clean Si(100)-p(2×2) with buckled dimers, band of the N-C stretch of CH3 bonded to N (mixed with the rock of CH3 bonded to C; the lower in wavenumber of 2 such; 2 modes per cell) at the reacting site after the step Hf(NEtMe)4 → Hf(NEtMe)3* + NEtMe*, cell covering 1.2 square nanometres; rev-vdW-DF2 (remark: not checked against measurements; the product may have lower forms); infrared intensity (per cell, field normal to the surface): 6.7 km/mol
α-cristobalite SiO2(101) with 4.9 single silanols per nm², band of the O-H stretch of weakly hydrogen-bonded OH bonded to Si (the higher in wavenumber of 2 such; one mode per cell) at the reacting site after the step Hf-O-H* + HfCl4 → Hf-O-HfCl3* + HCl (earlier: HfCl4 binds at O-H and loses Cl as HCl, then H2O replaces the grafted group's Cl with OH, releasing HCl (three times)), 1.6 nm² cell; r²SCAN+rVV10 (remark: not checked against measurements; the product may have lower forms); infrared intensity (per cell, field normal to the surface): 160 km/mol